Simulation summary

Ti2CuZn8 (C2/m) by DFT-r2SCAN -> avg. Bader vol. (Ti) 12.0 Å^3, avg. Bader vol. (Cu) 13.4 Å^3, avg. Bader vol. (Zn) 15.0 Å^3
rhombohedral MnHg3Br8 (R-3m, no. 166) by r2SCAN+U+rVV10 -> avg. Bader vol. (Hg) 20.7 Å^3, avg. Bader vol. (Mn) 12.4 Å^3, avg. Bader vol. (Br) 33.9 Å^3